DFT results

rammelsbergite (NiAs2) (Pnnm), (100) slab, 4.7 Å film by GGA-PBE (remark: doubtful) → density of states within about 0.2 eV of the Fermi level 0.666 states/eV per atom
BaNiS2 (P4/nmm), (100) surface, 6.5 Å film by r²SCAN → density of states within about 0.2 eV of the Fermi level 0.715 states/eV per atom
TiMoPt2Ni2 (Cm), (010) surface, 8.2 Å film by r²SCAN → density of states within about 0.2 eV of the Fermi level 0.775 states/eV per atom
(111) vacancy-ordered double perovskite MoCs2Cl6 surface, 18.4 Å film by GGA-PBE → density of states within about 0.2 eV of the Fermi level 0.781 states/eV per atom, spin polarisation near the Fermi level 100 %, largest spin moment on one atom 1.343 μB